First-principles data

Si2Tb2O7/monolayer tungsten diselenide; dielectric-dependent PBE0 (remark: a learned potential made the glass; this method failed its lab check; 4f levels left out); computed forbidden gap width of the dielectric 7.243 eV
Ta0.8Y0.2O2.3/gallium nitride; dielectric-dependent PBE0 (remark: a learned potential made the glass); computed forbidden gap width of the dielectric 5.568 eV
Zr0.6Al0.4O1.8/monolayer tungsten disulfide; dielectric-dependent PBE0 (remark: a learned potential made the glass; this method failed its lab check); computed forbidden gap width of the dielectric 6.080 eV
Si0.9Al0.1O1.95/monolayer tungsten disulfide; dielectric-dependent PBE0 (remark: a learned potential made the glass; this method failed its lab check); computed forbidden gap width of the dielectric 9.320 eV
Hf0.5Y0.5O1.5N0.17/4H-SiC; dielectric-dependent PBE0 (remark: a learned potential made the glass); computed forbidden gap width of the dielectric 4.985 eV
Zr0.9Ga0.1O1.95/gallium nitride; dielectric-dependent PBE0 (remark: a learned potential made the glass); computed forbidden gap width of the dielectric 5.646 eV
HfO1.71N0.19/InGaAs2; dielectric-dependent PBE0 (remark: a learned potential made the glass; this method failed its lab check); computed forbidden gap width of the dielectric 5.296 eV
Ti0.7Ge0.3O2/InGaP2; dielectric-dependent PBE0 (remark: a learned potential made the glass; this method failed its lab check); computed forbidden gap width of the dielectric 5.553 eV
amorphous Ca0.8Nb0.2O1.11N0.12 on 4H-SiC; dielectric-dependent PBE0 (remark: a learned potential made the glass); computed forbidden gap width of the dielectric 4.915 eV
amorphous Al0.8Si0.2O1.6 on SiGe3; dielectric-dependent PBE0 (remark: a learned potential made the glass; this method failed its lab check); computed forbidden gap width of the dielectric 7.533 eV
BO1.09N0.27/monolayer molybdenum diselenide; dielectric-dependent PBE0 (remark: a learned potential made the glass; this method failed its lab check); computed forbidden gap width of the dielectric 8.369 eV
Hf0.5Sc0.5O1.5N0.17/monolayer molybdenum ditelluride; dielectric-dependent PBE0 (remark: a learned potential made the glass; this method failed its lab check); computed forbidden gap width of the dielectric 5.056 eV
amorphous Ga0.6Si0.4O1.46N0.16 on 4H-SiC; dielectric-dependent PBE0 (remark: a learned potential made the glass); computed forbidden gap width of the dielectric 5.711 eV
Hf0.9Ti0.1O2/monolayer molybdenum disulfide; dielectric-dependent PBE0 (remark: a learned potential made the glass; this method failed its lab check); computed forbidden gap width of the dielectric 5.824 eV
amorphous La0.7Zn0.3O1.35 on 4H-SiC; dielectric-dependent PBE0 (remark: a learned potential made the glass); computed forbidden gap width of the dielectric 4.840 eV
B2Sr2O5/gallium nitride; dielectric-dependent PBE0 (remark: a learned potential made the glass); computed forbidden gap width of the dielectric 6.731 eV
Nb0.6Ti0.4O2.3/4H-SiC; dielectric-dependent PBE0 (remark: a learned potential made the glass); computed forbidden gap width of the dielectric 4.871 eV
Al0.7Ge0.3O1.65/germanium; dielectric-dependent PBE0 (remark: a learned potential made the glass; this method failed its lab check); computed forbidden gap width of the dielectric 6.655 eV
SiO1.71N0.19/SiGe3; dielectric-dependent PBE0 (remark: a learned potential made the glass; this method failed its lab check); computed forbidden gap width of the dielectric 8.546 eV
amorphous Hf0.8B0.2O1.38N0.35 on GaN; dielectric-dependent PBE0 (remark: a learned potential made the glass); computed forbidden gap width of the dielectric 4.987 eV
Sn0.8Al0.2O1.9/4H-SiC; dielectric-dependent PBE0 (remark: a learned potential made the glass); computed forbidden gap width of the dielectric 3.454 eV
SiO0.44N1.04/InGaAs2; dielectric-dependent PBE0 (remark: a learned potential made the glass; this method failed its lab check); computed forbidden gap width of the dielectric 5.788 eV
ScSmO3/gallium nitride; dielectric-dependent PBE0 (remark: a learned potential made the glass; 4f levels left out); computed forbidden gap width of the dielectric 5.584 eV
AlO0.33N0.78/gallium nitride; dielectric-dependent PBE0 (remark: a learned potential made the glass); computed forbidden gap width of the dielectric 4.363 eV